Simulation summary

PBEsol on HSE06 geometries run on wurtzite GaN in P63mc, Cd on Ga's site next to Mn on Ga's site, charge +1, spin 1, about Cs symmetry, nucleus: Ga with 4 N at 1.92 to 2.01 Å, 3.22 Å from the atom with the most spin, mean of 2 alike finished: ⁶⁹Ga quadrupolar coupling constant CQ = 27.6 MHz, Voronoi atomic spin population ρ = 0.012 electrons
DFT-HSE06 run on beta-Ga2O3, Au(Ga), charge +1, spin 1/2, on the Ga site with 6 O at a mean 2.00 Å, about C1 symmetry, nucleus: Ga with 6 O at 1.91 to 2.15 Å, 3.13 Å from the atom with the most spin finished: ⁶⁹Ga quadrupolar coupling constant CQ = 9.19 MHz, asymmetry parameter η = 0.52, Voronoi atomic spin population ρ = -0.001 electrons, spin-up minus spin-down s occupation in the atom's PAW sphere = -0.002 electrons, p-orbital spin population in the atom's PAW sphere = -0.001 electrons, Nd↑ − Nd↓ in the atom's PAW sphere = 0.001 electrons